crystal; space group; system; theory; E_vac − E_F [eV]
Pt3IrSb8; R-3; (0001) slab, 7.5 Å thick film; PBEsol; 4.49
MoWGe2Si2; Amm2; (010) slab, 9.2 Å thick film; LDA; 4.61